When the 193Ir Mössbauer spectrum of CaHf2Ir3 (P4/mmm) is calculated with r2SCAN meta-GGA, the mean isomer shift against Ir metal is 1.16 mm/s. When the 193Ir nuclear gamma resonance (NGR) spectrum of monoclinic Ti2Ir3Zn2 (C2/m) is calculated with r2SCAN meta-GGA, the mean isomer shift against Ir metal is 0.51 mm/s. When the 193Ir nuclear gamma resonance (NGR) spectrum of orthorhombic ordered Hf0.5Zr1.5Ir (Pmc21) is calculated with r2SCAN meta-GGA, the mean isomer shift against Ir metal is 2.41 mm/s. We ran r2SCAN meta-GGA on the 193Ir Mössbauer spectrum of VWIr6 (P-6m2) and found that its mean isomer shift against Ir metal is 0.54 mm/s. When the 193Ir nuclear gamma resonance (NGR) spectrum of orthorhombic Sc6Fe2Ir (Immm) is calculated with r2SCAN meta-GGA, the mean isomer shift against Ir metal is 1.87 mm/s. We ran r2SCAN meta-GGA on the 193Ir nuclear gamma resonance (NGR) spectrum of hexagonal TiIrAl (P-62m) and found that its mean isomer shift against Ir metal is 1.04 mm/s. When the 193Ir nuclear gamma resonance (NGR) spectrum of tetragonal Ca2Ir3AgGe4 (P-4m2) is calculated with r2SCAN meta-GGA, the mean isomer shift against Ir metal is 0.54 mm/s. When the 193Ir nuclear gamma resonance (NGR) spectrum of orthorhombic HfIr6Ga5 (Immm) is calculated with r2SCAN meta-GGA, the mean isomer shift against Ir metal is -0.68 mm/s. We ran r2SCAN meta-GGA on the 193Ir nuclear gamma resonance (NGR) spectrum of tetragonal Mg2Ir5ZnB2 (P4/mbm) and found that its mean isomer shift against Ir metal is -0.46 mm/s. When the 193Ir nuclear gamma resonance (NGR) spectrum of orthorhombic Sc6Ir5Au (Cmmm) is calculated with r2SCAN meta-GGA, the mean isomer shift against Ir metal is 1.29 mm/s. When the 193Ir nuclear gamma resonance (NGR) spectrum of tetragonal Sc5Ir4Ag (P4/mmm) is calculated with r2SCAN meta-GGA, the mean isomer shift against Ir metal is 1.25 mm/s. When the 193Ir Mössbauer spectrum of Ba2Ir4Sn5 (Cmcm) is calculated with r2SCAN meta-GGA, the mean isomer shift against Ir metal is -0.81 mm/s. When the 193Ir nuclear gamma resonance (NGR) spectrum of hexagonal ScIrZn (P-62m) is calculated with r2SCAN meta-GGA, the mean isomer shift against Ir metal is 1.03 mm/s. When the 193Ir nuclear gamma resonance (NGR) spectrum of rhombohedral Ca2LaIr9 (R-3m) is calculated with r2SCAN meta-GGA, the mean isomer shift against Ir metal is 1.02 mm/s. We ran r2SCAN meta-GGA on the 193Ir nuclear gamma resonance (NGR) spectrum of tetragonal La2CoIr3Ge4 (P-4m2) and found that its mean isomer shift against Ir metal is 0.53 mm/s. We ran r2SCAN meta-GGA on the 193Ir Mössbauer spectrum of Sc3ZrIr4 (R-3m) and found that its mean isomer shift against Ir metal is 1.29 mm/s.